With HSE06 hybrid DFT, we obtain for a silicon vacancy (V_Si) in the vicinity of the Si(111)-Si3N4 interface (3.7 Å into the Si from interface 1, at a site bonded to 4 Si) (remark: one site in one model; one charge is only metastable; the defect moves or rebonds away from this site; this method missed its lab check; includes rebonding) a vertical trap level ET − EV(Si) for charge +1 → 0 of 0.76 eV, a Franck-Condon relaxation energy in charge state 0 after the vertical transition from +1 of 1.50 eV and a ΔQ (+1/0) of 4.8 amu^½ Å. With HSE06 hybrid DFT, we obtain for O vacancy close to the Si(001)/SiO2 interface (3.1 Å into the amorphous SiO2 from interface 2, at a site bonded to 2 Si) (remark: one site in one model; one charge is only metastable; its rebonding leaves an atom further out short of a bond; the defect moves or rebonds away from this site; this method missed its lab check) a vertical trap level ET − EV(Si) for charge -2 → -1 of 0.94 eV, a Franck-Condon relaxation energy in charge state -1 after the vertical transition from -2 of 1.36 eV and a ΔQ (-1/-2) of 3.0 amu^½ Å. Calculations on W_Si near the Si4O5N2/Si(001) interface (1.4 Å into the amorphous Si4O5N2 from interface 2, at a site bonded to 1 N + 3 O) with HSE06 hybrid DFT (remark: one site in one model; one charge is only metastable; includes a wider rearrangement of the stack; its rebonding leaves an atom further out short of a bond; this method missed its lab check) yield a vertical trap level ET − EV(Si) for charge -2 → -1 of 1.05 eV, a Franck-Condon relaxation energy in charge state -1 after the vertical transition from -2 of 0.50 eV and a ΔQ (-1/-2) of 1.8 amu^½ Å.